* Pd5Ag3 (space group Cmmm): PET-MAD-S 1.6 (machine-learned potential) volume 15.8 Å³ per atom
* Co₅Ir₃Ti₈ (space group I4/mmm): r²SCAN volume 14.0 Å³ per atom